First-principles data

Q: What does vdW-DF-cx give for neutral antisite Ir on the Zr sublattice (Ir_{Zr}) in Ir₄Mg₃Zr in Im3̄m (cell size N_atoms = 32)?
A: The DOS within ~0.4 eV of EF is 0.486 states/eV per atom.

Q: What does BEEF-vdW give for an ultrathin sheet of ordered WS₁.₅Te₀.₅ in C2/m (1L) (remark: doubtful)?
A: The electron affinity (EA) is 4.52 eV.